{"compound": "TiNbInC (titanium niobium indium carbide)", "space_group": "P6̄m2", "method": "r²SCAN", "nearest neighbours (Ti–C) [Å]": 2.11, "nearest neighbours (Nb–C) [Å]": 2.21, "nearest neighbours (Ti–In) [Å]": 3.01, "nearest neighbours (Nb–In) [Å]": 3.04}
{"compound": "Sc₁₂Fe₆In intermetallic", "space_group": "Im3̄", "method": "r²SCAN", "nearest neighbours (Fe–Fe) [Å]": 2.14, "nearest neighbours (Sc–Fe) [Å]": 2.55, "nearest neighbours (Sc–In) [Å]": 3.20}
{"compound": "Ba₂PtGaN (barium platinum gallium nitride)", "space_group": "P2₁/m", "method": "r2SCAN+rVV10", "nearest neighbours (Ga–N) [Å]": 1.92, "nearest neighbours (Pt–Ga) [Å]": 2.49, "nearest neighbours (Ba–N) [Å]": 2.59}
{"compound": "AgCrHfS4", "space_group": "P2/m", "method": "r²SCAN", "nearest neighbours (Cr–S) [Å]": 2.46, "nearest neighbours (Hf–S) [Å]": 2.53, "nearest neighbours (Ag–S) [Å]": 2.66}
{"compound": "C20H28Cu3N4O16", "space_group": "P-1", "method": "r2SCAN+rVV10", "nearest neighbours (H–O) [Å]": 0.96, "nearest neighbours (N–H) [Å]": 1.02, "nearest neighbours (H–C) [Å]": 1.08, "nearest neighbours (C–O) [Å]": 1.24, "nearest neighbours (N–C) [Å]": 1.34, "nearest neighbours (Cu–O) [Å]": 1.96}
{"compound": "Sr2Zn3Ga4Al", "space_group": "P-4m2", "method": "r²SCAN", "nearest neighbours (Zn–Ga) [Å]": 2.54, "nearest neighbours (Ga–Al) [Å]": 2.62, "nearest neighbours (Sr–Zn) [Å]": 3.28}
{"compound": "RbNTeO3F4", "space_group": "P-1", "method": "r²SCAN", "nearest neighbours (N–O) [Å]": 1.23, "nearest neighbours (Te–F) [Å]": 1.89, "nearest neighbours (Rb–F) [Å]": 2.79}
{"compound": "FrAgPaSe₃ (francium silver protactinium selenide)", "space_group": "Cmcm", "method": "r2SCAN+rVV10", "nearest neighbours (Ag–Se) [Å]": 2.61, "nearest neighbours (Pa–Se) [Å]": 2.90, "nearest neighbours (Fr–Se) [Å]": 3.67}
{"compound": "Ti₂Pu₂O₅Se₂", "space_group": "I4/mmm", "method": "r²SCAN", "nearest neighbours (Ti–O) [Å]": 1.80, "nearest neighbours (Pu–O) [Å]": 2.45, "nearest neighbours (Pu–Se) [Å]": 2.95}
{"compound": "Mn₄Cr₃Se₈ (manganese chromium selenide)", "space_group": "R3̄m", "method": "r²SCAN", "nearest neighbours (Mn–Se) [Å]": 2.45, "nearest neighbours (Cr–Se) [Å]": 2.53}
{"compound": "GaZr₄AsN₂", "space_group": "P6̄m2", "method": "r²SCAN", "nearest neighbours (Zr–N) [Å]": 2.28, "nearest neighbours (Zr–As) [Å]": 2.71, "nearest neighbours (Zr–Ga) [Å]": 2.93}
{"compound": "CmSiBO₅", "space_group": "P3₁", "method": "r²SCAN", "nearest neighbours (B–O) [Å]": 1.44, "nearest neighbours (Si–O) [Å]": 1.60, "nearest neighbours (Cm–O) [Å]": 2.37}
{"compound": "Sc₂Zn₃Ge (scandium zinc germanide)", "space_group": "Pmm2", "method": "r²SCAN", "nearest neighbours (Zn–Zn) [Å]": 2.42, "nearest neighbours (Zn–Ge) [Å]": 2.49, "nearest neighbours (Sc–Zn) [Å]": 2.91, "nearest neighbours (Sc–Ge) [Å]": 2.93}
{"compound": "Sc7Mg2", "space_group": "P-31m", "method": "r²SCAN", "nearest neighbours (Sc–Sc) [Å]": 3.20, "nearest neighbours (Sc–Mg) [Å]": 3.26}
{"compound": "ScPdIn2", "space_group": "I4/mmm", "method": "r²SCAN", "nearest neighbours (Pd–In) [Å]": 2.77, "nearest neighbours (Sc–Pd) [Å]": 2.88, "nearest neighbours (Sc–In) [Å]": 3.13}
{"compound": "La₃N₂I₃", "space_group": "Cmcm", "method": "r2SCAN+rVV10", "nearest neighbours (La–N) [Å]": 2.33, "nearest neighbours (La–I) [Å]": 3.19}
{"compound": "Ta2Au", "space_group": "Fmmm", "method": "r²SCAN", "nearest neighbours (Au–Au) [Å]": 2.82, "nearest neighbours (Ta–Ta) [Å]": 2.82}
{"compound": "Sr₂MnHfS₅ (strontium manganese hafnium sulfide)", "space_group": "Cmc2₁", "method": "r²SCAN", "nearest neighbours (Mn–S) [Å]": 2.32, "nearest neighbours (Hf–S) [Å]": 2.48, "nearest neighbours (Sr–S) [Å]": 2.93}
{"compound": "Ba₆Sr₂Ca intermetallic", "space_group": "P2₁/m", "method": "r²SCAN", "nearest neighbours (Ba–Ba) [Å]": 4.34, "nearest neighbours (Sr–Ca) [Å]": 4.34, "nearest neighbours (Ba–Ca) [Å]": 4.36, "nearest neighbours (Ba–Sr) [Å]": 4.38}
{"compound": "CuV₂P₄O₁₄", "space_group": "P2₁/c", "method": "r2SCAN+U", "nearest neighbours (P–O) [Å]": 1.48, "nearest neighbours (Cu–O) [Å]": 1.93, "nearest neighbours (V–O) [Å]": 1.94}
{"compound": "PdPtB (palladium platinum boride)", "space_group": "Pmn2₁", "method": "r²SCAN", "nearest neighbours (Pt–B) [Å]": 2.09, "nearest neighbours (Pd–B) [Å]": 2.18}
{"compound": "Mg₈IrSn₂ intermetallic", "space_group": "Immm", "method": "r²SCAN", "nearest neighbours (Mg–Ir) [Å]": 2.61, "nearest neighbours (Mg–Mg) [Å]": 2.94, "nearest neighbours (Mg–Sn) [Å]": 2.96}
{"compound": "RbCaMn₂Cl₈ (rubidium calcium manganese chloride)", "space_group": "P3̄", "method": "r2SCAN+U+rVV10", "nearest neighbours (Mn–Cl) [Å]": 2.25, "nearest neighbours (Ca–Cl) [Å]": 2.71, "nearest neighbours (Rb–Cl) [Å]": 3.59}
{"compound": "Y₃InO (yttrium indium oxide)", "space_group": "P6₃/mmc", "method": "r²SCAN", "nearest neighbours (Y–O) [Å]": 2.41, "nearest neighbours (Y–In) [Å]": 3.39}
{"compound": "KHgZnF₆ (potassium mercury zinc fluoride)", "space_group": "P3̄1c", "method": "r²SCAN", "nearest neighbours (Zn–F) [Å]": 2.00, "nearest neighbours (Hg–F) [Å]": 2.21, "nearest neighbours (K–F) [Å]": 2.67}
{"compound": "BaRh₂Ga₉ intermetallic", "space_group": "P6/mmm", "method": "r²SCAN", "nearest neighbours (Rh–Ga) [Å]": 2.33, "nearest neighbours (Ba–Ga) [Å]": 3.52}
{"compound": "Mo₃W₂Mg₅Sr₁₀O₃₀", "space_group": "C2/m", "method": "r²SCAN", "nearest neighbours (Mo–O) [Å]": 1.91, "nearest neighbours (W–O) [Å]": 1.92, "nearest neighbours (Mg–O) [Å]": 2.05, "nearest neighbours (Sr–O) [Å]": 2.61}
{"compound": "HfTi₂Nb intermetallic", "space_group": "P2₁/m", "method": "r²SCAN", "nearest neighbours (Ti–Ti) [Å]": 2.77, "nearest neighbours (Ti–Nb) [Å]": 2.81, "nearest neighbours (Hf–Ti) [Å]": 2.87}
{"compound": "Ag14Sn2Se9", "space_group": "P-1", "method": "r²SCAN", "nearest neighbours (Ag–Se) [Å]": 2.59, "nearest neighbours (Sn–Se) [Å]": 2.71}
{"compound": "HfNi6Al", "space_group": "P4/mmm", "method": "r²SCAN", "nearest neighbours (Ni–Al) [Å]": 2.47, "nearest neighbours (Ni–Ni) [Å]": 2.47, "nearest neighbours (Hf–Ni) [Å]": 2.58}
{"compound": "C₁₅H₁₀O₃", "space_group": "Cc", "method": "r2SCAN+rVV10", "nearest neighbours (H–O) [Å]": 1.01, "nearest neighbours (C–H) [Å]": 1.08, "nearest neighbours (C–O) [Å]": 1.25, "nearest neighbours (C–C) [Å]": 1.36}
{"compound": "Nd₃TaO₇ (neodymium tantalum oxide)", "space_group": "Cmcm", "method": "r²SCAN", "nearest neighbours (Ta–O) [Å]": 1.98, "nearest neighbours (Nd–O) [Å]": 2.30}